{"formula": "CaIn2SrCl6", "sg": "R3", "xc": "AM05", "hole effective mass (harmonic mean over directions) [m0]": 4.508}
{"formula": "SnPbGe4Si10", "sg": "Amm2", "case": "ε_biax = -0.75% in the (010) plane", "xc": "DFT-PBEsol", "remark": "doubtful: the gap is so narrow that the bands may be inverted", "hole effective mass (harmonic mean over directions) [m0]": 0.158}